Sc(SCN)2Cl in C2/m by r2SCAN+D4 => density 1.87 g/cm³, energy above competing phases 219 meV/atom
SrTa$_{2}$V$_{2}$O$_{11}$ in #8 by r²SCAN => density 5.09 g/cm³, energy above competing phases -4 meV/atom, cohesive energy 6.61 eV/atom
MgNi3B2 in P6222 by r²SCAN => density 6.26 g/cm³, energy above competing phases -118 meV/atom, cohesive energy 5.07 eV/atom, states at Fermi level 0.21 per eV per atom
Ag$_{2}$GaBSe$_{4}$ in #82 by r2SCAN+rVV10 => density 5.87 g/cm³, energy above competing phases 24 meV/atom, cohesive energy 3.63 eV/atom
Li$_{2}$TlIn in #216 by r²SCAN => density 6.68 g/cm³, cohesive energy 2.18 eV/atom, states at Fermi level 0.158 per eV per atom
LuRh3B in Pm-3m by r2SCAN+rVV10 => density 11.67 g/cm³, energy above competing phases -51 meV/atom, cohesive energy 6.52 eV/atom, states at Fermi level 0.63 per eV per atom
AcBr3 in P63/m by r2SCAN+rVV10 => density 5.82 g/cm³, energy above competing phases -432 meV/atom, cohesive energy 4.46 eV/atom; vs expt.: density = 5.85 g/cm³ (printed as specific gravity)
K$_{2}$Zr$_{3}$OF$_{12}$ in #166 by r²SCAN => density 4.03 g/cm³, energy above competing phases -28 meV/atom, cohesive energy 5.68 eV/atom
Ac$_{2}$RuZn in #38 by r²SCAN => density 9.13 g/cm³, cohesive energy 3.89 eV/atom, states at Fermi level 0.969 per eV per atom
KMgH$_{2}$F in #123 by r2SCAN+rVV10 => density 2.24 g/cm³, energy above competing phases 20 meV/atom, cohesive energy 3.10 eV/atom
V$_{4}$AlGeC$_{2}$ in #51 by r²SCAN => density 5.79 g/cm³, energy above competing phases 5 meV/atom, cohesive energy 5.73 eV/atom, states at Fermi level 0.46 per eV per atom
carbon tetrachloride (CCl$_{4}$) in #217 by r2SCAN+D4 => density 1.84 g/cm³
BaNiH$_{3}$ in #221 by r²SCAN => density 5.87 g/cm³, energy above competing phases 98 meV/atom, cohesive energy 3.10 eV/atom, states at Fermi level 0.33 per eV per atom
YCoC$_{2}$ in #9 by r²SCAN => density 5.96 g/cm³, energy above competing phases -64 meV/atom, cohesive energy 6.41 eV/atom, states at Fermi level 0.32 per eV per atom
Y$_{3}$BiO$_{4}$Cl$_{4}$ in #25 by r2SCAN+rVV10 => density 5.47 g/cm³, energy above competing phases -6 meV/atom, cohesive energy 5.70 eV/atom
LiP$_{2}$ in #12 by r²SCAN => density 2.01 g/cm³, energy above competing phases 60 meV/atom, cohesive energy 3.20 eV/atom
LaPrC$_{4}$ in #123 by r²SCAN => density 5.41 g/cm³, energy above competing phases 3 meV/atom, states at Fermi level 0.30 per eV per atom
Cu3Au-type ZrIr$_{3}$ by r²SCAN => density 17.92 g/cm³, energy above competing phases -129 meV/atom, cohesive energy 7.57 eV/atom, states at Fermi level 0.63 per eV per atom
Li$_{7}$Cr$_{2}$O$_{6}$F$_{3}$ in #12 by r²SCAN => density 3.42 g/cm³, energy above competing phases 15 meV/atom, cohesive energy 4.66 eV/atom
Cu4TeS3 in R-3m by r2SCAN+rVV10 => density 5.31 g/cm³, energy above competing phases 43 meV/atom, cohesive energy 3.73 eV/atom, states at Fermi level 0.41 per eV per atom
CuTh$_{2}$PN$_{2}$ in #194 by r²SCAN => density 9.28 g/cm³, cohesive energy 6.40 eV/atom
SrSn2GeSe4 in Pm by r2SCAN+rVV10 => density 5.65 g/cm³, cohesive energy 3.80 eV/atom
NaMgBO$_{3}$ in #15 by GGA-PBEsol => density 2.94 g/cm³
SiI2 in P-3m1 by r2SCAN+D4 => density 4.50 g/cm³, energy above competing phases 330 meV/atom